OsSi (osmium monosilicide) (Pm-3m), Si randomly substituted for Os, Os-site fraction 12%, overall site fraction 6.1/100 by r2SCAN on PBEsol geometries (remark: many defects may have changed form on relaxing) → approximate Si share of the projected DOS at the Fermi level 30 %, approximate Os share of the projected DOS at the Fermi level 70 %